Calculations on a Hf atom (bonded to 6 O at 1.92 to 2.58 Å; 2.2 Å from the defect's centre; 4.7 Å into the amorphous HfO2 from the interface) at an O vacancy (charge +2; 5.5 Å into the amorphous HfO2 from the interface) in a stack of amorphous HfO2 on amorphous SiO2 with HSE06 (remark: one small model of the interface) yield an intrinsic-atomic-orbital (IAO) charge of Hf (ground state) of 1.55 e.